HSE06 gives the Ta_Sn–v_Sn pair in tetragonal rutile tin dioxide (charge -2, spin 1/2, about C1 symmetry, nucleus: Sn with 6 O at 1.97 to 2.10 Å, 5.07 Å from the atom with the most spin) (remark: the isotropic part lacks core polarization) an isotropic ¹¹⁹Sn hyperfine coupling a of 13.8 MHz and an axial ¹¹⁹Sn hyperfine coupling b (A∥ = a + 2b) of -0.95 MHz.
RPBE//rev-vdW-DF2 predicts that CH3CH2OH* → CH3CHOH* + H* on Mo(110) precovered with 8.9 Cl/nm² (periodic surface cell of 1.12 square nanometres) (remark: the layer rearranges into a higher form than its reference, and a lower one may exist; only an estimate, as no saddle converged; the reactant is unbound in this method, so this means little; the top lies below the separated reactants or products) has an activation barrier from the adsorbed reactant of 2.06 eV.
RPBE//r2SCAN+rVV10 predicts that the etch step (*N)2(*NH)Si(OH) + H2O(g) → (*N)(*NH)Si(OH)2 + *NH (H2O breaking the Si-N back bond (to *N)) on a-Si3N4 surface at coverages of 4.3 nm⁻² for NH2 and 4.3 nm⁻² for NH (at the Si atom initially bonded to one O (1.64 Å) and three N (1.71, 1.79, 1.86 Å), 1.86 Å bond cleaved, 1.16 nm² surface cell) (remark: not checked against measurements; one patch of a glass that a learned potential made; one site of one small amorphous model; the surface is metastable, as it has a lower form) has an adsorption energy before reaction (negative if bound) of -0.36 eV.
r2SCAN + harmonic transition-state theory predicts that N migration by the interstitial mechanism in V2AlC [P63/mmc] (in the fastest direction, within the (001) plane, under 1 bar of N2, as if the solution stayed dilute and no compound formed) (remark: not checked against measurements; one saddle of the network is mostly a move of host atoms, with an assumed prefactor; beyond the dilute limit, so only a formal value) has a log10 of the permeability in atoms/(m s) (100 °C) of 0.9, a log10 of the permeability in atoms/(m s) (400 °C) of 8.4 and a log10 of the permeability in atoms/(m s) (800 °C) of 12.0.
optB86b-vdW on r2SCAN geometries predicts that diffusion of interstitial platinum in TiSi (titanium monosilicide) [#62] (b < c < a) (remark: not checked against measurements) has a migration barrier (along [010]) of 1.66 eV, a migration barrier (in all three dimensions) of 1.84 eV, a solution energy at the highest saddle (against bulk Pt) of 4.56 eV, an energy of the true interstitial above the lowest form, where it takes a host atom's site of 0.07 eV and a migration barrier as a true interstitial, never resting on a host atom's site of 1.59 eV.
transition-state theory with Eckart tunneling on r2SCAN-D4//ωB97X-D3(BJ) gives the B(CH2)(CH3)2 + HCl abstraction channel of the gas-phase Cl + B(CH3)3 reaction (remark: a lower saddle may exist; overstated, as the saddle lies below the reactants) a log10 of the rate constant in cm³ molecule⁻¹ s⁻¹ (100 °C, high-pressure limit) of -9.3, a log10 of the rate constant in cm³ molecule⁻¹ s⁻¹ (200 °C, high-pressure limit) of -9.3, a log10 of the rate constant in cm³ molecule⁻¹ s⁻¹ (300 °C, high-pressure limit) of -9.2 and a log10 of the rate constant in cm³ molecule⁻¹ s⁻¹ (400 °C, high-pressure limit) of -9.2.
r2SCAN predicts that B-for-Si substitution at the (211) twin boundary in C11b MoSi2 (solute swapped for a Si atom 2.5 Å from the plane of the boundary, one per 0.85 nm² of boundary area) (remark: not checked against measurements) has a segregation energy from a substitutional site in bulk MoSi2 (negative if bound) of 0.01 eV.
HSE06 on r2SCAN geometries gives an O atom (bonded to 4 In; 3.63 Å from the defect) at an O vacancy holding two H (charge +2; as one H on metal and a hydroxyl; the missing O was bonded to 3 In; nearest metals In at 2.0 Å, In at 2.3 Å, In at 2.7 Å, Zn at 2.8 Å and In at 3.5 Å) in amorphous In-Zn oxide (In:Zn = 5:1) (remark: such values missed their lab check; a learned potential made the glass) a quadrupole coupling C_Q of ¹⁷O of 2.53 MHz.
rev-vdW-DF2 predicts that the Ga(hfac)3 molecular crystal (hypothetical P21/c molecular crystal with 4 formula units in the primitive cell, packing taken from the Cr analog) (remark: this method missed its lab check on differences between like compounds; melting and decomposition are ignored; this method overstates metal-organics' vapor pressures, on average over tenfold; a very soft mode may overstate the entropy and pressure; this functional's sublimation energies depend on the pseudopotentials) has a log10 of the vapor pressure in Pa (0 °C) of -1.2, a log10 of the vapor pressure in Pa (25 °C) of 0.7 and a log10 of the vapor pressure in Pa (50 °C) of 2.3.
r2SCAN predicts that diffusion of H atoms along the Σ5 (210) symmetric tilt grain boundary ([001] tilt axis) in bcc Nb (remark: this method missed its lab check) has an energy of the substitutional H above the most stable state of H there of 1.00 eV and an energy of the interstitial H above the most stable state of H there of 0.00 eV.
PBEsol ΔSCF on r2SCAN+rVV10 geometries gives a surface Rh atom (bonded to 9 Rh, and to N of the adsorbate; 0.1 Å above the adsorbate-free surface's top heavy atom; one of 2 alike) beside the adsorbed product of the step SiMe3* → SiMe2* + Me* (earlier: SiMe3(NMe2) dissociates at its bond to NMe2) on uncovered (111) face of rhodium (1.01 nm⁻² coverage) (remark: its lab check passed, but had no case like this; the product may have lower forms) a core-level Rh 3d5/2 binding energy (from the Fermi level, calibrated to one measured line) of 307.11 eV and a core-level Rh 3d5/2 binding-energy shift (relative to the substrate's own line) of -0.11 eV.
HSE06 gives Ge on P's site in InAl3P4 [P-43m] (an ordered alloy) (remark: not checked against measurements) a highest stable charge of 1 e and a lowest stable charge of -1 e.
ωB97M-V//r2SCAN+rVV10 predicts that tBuNH2 adsorbed on bare monoclinic ZrO2(-111) (molecular adsorption, coverage 0.75 nm⁻²) has an adsorption energy (negative if bound) of -1.72 eV.
r2SCAN gives a Zn atom (bonded to 4 O; 3.63 Å from the defect) at an O vacancy (charge +2; the missing O was bonded to 3 In and 1 Zn; nearest metals Zn at 2.0 Å, In at 2.2 Å, In at 2.6 Å, Zn at 2.8 Å and In at 3.2 Å) in amorphous In-Ga-Zn-O (In:Ga:Zn = 2:1:2) (remark: such values missed their lab check; a learned potential made the glass; the sign means little, as η is near 1) a quadrupole coupling C_Q of ⁶⁷Zn of 20.9 MHz and a field-gradient asymmetry η of 0.99.
r2SCAN gives the point defect Pt_Al in InAl7N8 [#8] (ordered-alloy cell, site 2a, N coordination number 4, mean interatomic distance to these N atoms 1.91 Å) (remark: this charge state isn't settled) a distance from the Pt atom to its nearest neighbour, N (charge -1) of 2.14 Å and a displacement of the Pt atom from the lattice site (charge -1) of 0.16 Å.
r2SCAN gives an In atom (bonded to 5 O; 2.85 Å from the defect) at interstitial H (charge -1; as a hydroxyl; nearest metals Zn at 2.3 Å, Zn at 2.7 Å, Zn at 2.7 Å, Ga at 2.8 Å and In at 2.8 Å) in amorphous In-Ga-Zn-O (In:Ga:Zn = 1:1:4) (remark: not checked against measurements; a learned potential made the glass; metals trap two of the electrons, and in HSE06 such forms are almost never as stable as charge +1; includes a lasting rearrangement of the glass; without the cell's charged background, about 0.2 eV higher per unit of positive charge; with the core hole its sign may differ) an initial-state In 1s binding-energy shift (relative to its element's mean in the defect-free film) of -0.24 eV and an initial-state In 1s binding-energy shift (relative to the same atom without the defect) of -0.21 eV.
r2SCAN on r2SCAN+rVV10 geometries predicts that a Si atom (in SiH3; bonded to 3 H, and to 2 Ti of the surface) of the adsorbed product of the step SiH3(NiPr2) → SiH3* + NiPr2* on TiN(100) (clean surface) (0.86 nm⁻² coverage) (remark: the product may have lower forms) has a Bader charge of Si (ground state) of 1.47 e, a Bader charge of Si (with the core hole, counting its charge) of 0.91 e and an adsorbate's gain of Bader electrons with the core hole (which overstates the charge transfer) of 0.67.
r2SCAN predicts that Sb substituted for Si at the coincidence interface of tetragonal MoSi2(110) and the Ti(0001) surface (Γ = 1/0.71 atoms/nm², 4:9 interface supercell, twisted by 0.1°, Ti lattice strained 2.8% and 2.5%) (remark: this method missed its lab check; an idealized interface, with no sites tried inside the Ti; a lower structure may exist; a lower, rearranged form isn't counted; the conductor would break within itself first) has a Rice-Wang change in the work of separation per solute atom (negative if embrittling) (solute on the Ti fracture surface) of -1.93 eV and a change in the work of separation per area (solute on the Ti fracture surface) of -0.44 J/m².
PBEsol on r2SCAN geometries gives the recoil ejection of HfS from the surface of reconstructed m-HfO2(001) with S_O substitutions at 0.9 nm⁻², introduced after reconstruction of the bare surface (whole-group outward normal kick of HfS (shared ligands counted), surface bonds 5 Hf-O + 2 S-Hf, Hf depth 0.88 Å below the highest atom, 1.06 nm² cell at 0 K) (remark: not checked against measurements) a frozen-atom removal energy (to take neutral HfS far away with every atom frozen) of 23.02 eV.
a collision-limit estimate on PBE0-D3(BJ) gives the gas-phase reaction RhCp(CO)(NCMe) → RhCp(NCMe) + CO (NCMe: acetonitrile) (remark: not checked against measurements) a log10 of an upper bound on the high-pressure rate constant in s⁻¹ (300 °C) of -1.2 and a log10 of an upper bound on the high-pressure rate constant in s⁻¹ (400 °C) of 1.7.
rev-vdW-DF2 gives the O/Ru(10-11) penetration TS (weakest-bound atom of a 15.1 atoms/nm² O adlayer (10 per supercell), between its preferred adsorption site and its preferred subsurface site in the top 2.15 Å, others still adsorbed) (remark: the highest saddle may be that of a move along the surface) a largest displacement of a host atom (in the cell, from all its O atoms together) of 0.53 Å and a strain energy of the host lattice (in the cell, from all its O atoms together) of 2.48 eV.
HSE06-D3(BJ)//r2SCAN+rVV10 gives the reaction O-Zr(C5H5)(NMe2)2* + H2 → O-ZrH(C5H5)(NMe2)* + HNMe2 (co-reactant's ligand exchange; following O-H* + ZrCp(NMe2)3 → O-Zr(C5H5)(NMe2)2* + HNMe2; the grafted Zr is bonded to one O of the surface) on α-cristobalite SiO2(101) slab with 4.9 single Si–OH groups per square nanometer of surface (computational cell spanning 1.63 nm^2) (remark: r2SCAN+rVV10 missed its lab check on barriers) an activation barrier (from the adsorbed state) of 1.01 eV and a transition-state energy (relative to the separated reactants) of 0.91 eV.
HSE06 on r2SCAN geometries gives an interstitial Sc impurity in carbon-doped silicon oxide (SiCOH) with 2 CH3 per 3 Si (total charge +1, E_F halfway between the band edges, sample mean over cells with the metal at each cell's lowest-energy site) (remark: not checked against measurements; the glass is a bond-switching model) a solution energy (against a free Sc atom) of -4.05 eV.
r2SCAN+rVV10 predicts that CaTiO3 (perovskite, 8 f.u. cell, 6 Pb in place of Ca) (one quasi-random cell, stress-free, space group Pmm2) (remark: not checked against measurements; functionals give different forms of the perovskite cell) has a mean bond length of Pb of 2.585 Å, a shortest bond of Pb of 2.411 Å, an effective coordination number of Pb of 7.2, a largest displacement of Pb from its ideal site of 0.59 Å, a mean bond length of Ca of 2.502 Å and a shortest bond of Ca of 2.394 Å.